First-principles data

We ran RPBE on the (311) face of Zn2Au5Ag5 (space group C2/m, No. 12) (remark: on (311), next to Au and Zn) and found that its barrier to splitting adsorbed O2 in RPBE is 0.33 eV and its transition-state energy for splitting O2 in RPBE is 0.023 eV.
When the (11-2) face of Ga5Pd13 (space group C2/m, No. 12) is calculated with RPBE (remark: on (11−2), next to Ga and Pd), the barrier to splitting adsorbed O2 in RPBE is 0.145 eV, the energy of O2's fragments side by side in RPBE is -1.82 eV and the transition-state energy for splitting O2 in RPBE is -0.17 eV.
We ran RPBE on the (031) face of PdYGe (space group Imm2, No. 44) (remark: on the Y3PdGe2 side of (031), next to Y) and found that its barrier to splitting adsorbed O2 in RPBE is 0.092 eV.
We ran RPBE on the (221) face of Ag5Pd3 (space group Cmmm, No. 65) (remark: on (221), next to Ag and Pd) and found that its barrier to splitting adsorbed O2 in RPBE is 1.05 eV, its barrier to splitting gaseous O2 in RPBE is 0.74 eV, its energy of O2's fragments side by side in RPBE is -0.20 eV and its transition-state energy for splitting O2 in RPBE is 0.742 eV.
When the (100) face of Pd4B (space group C2/c, No. 15) is calculated with RPBE (remark: on (100), next to Pd), the barrier to splitting adsorbed O2 in RPBE is 0.668 eV, the barrier to splitting gaseous O2 in RPBE is 0.47 eV, the energy of O2's fragments side by side in RPBE is -1.21 eV and the transition-state energy for splitting O2 in RPBE is 0.47 eV.
When the (104) surface of Rh4In3Ga (space group P4/mmm) is calculated with RPBE (remark: on (104), next to In and Rh), the barrier to splitting adsorbed O2 in RPBE is 0.06 eV and the energy of O2's fragments side by side in RPBE is -2.92 eV.
When the (100) face of rock-salt NbC is calculated with RPBE (remark: on (100), next to Nb), the barrier to splitting adsorbed O2 in RPBE is 0.28 eV and the transition-state energy for splitting O2 in RPBE is -1.36 eV.
When the (01-12) surface of L11 NiCu (space group R-3m) is calculated with RPBE (remark: on (01−12), next to Cu and Ni), the barrier to splitting adsorbed O2 in RPBE is 0.17 eV, the energy of O2's fragments side by side in RPBE is -2.02 eV and the transition-state energy for splitting O2 in RPBE is -0.803 eV.
When the (114) face of ZrAl3-type Pd3Mg is calculated with RPBE (remark: on (114), next to Mg and Pd), the barrier to splitting adsorbed O2 in RPBE is 0.15 eV, the transition-state energy for splitting O2 in RPBE is -0.62 eV and the energy of O2's fragments side by side in RPBE is -2.15 eV.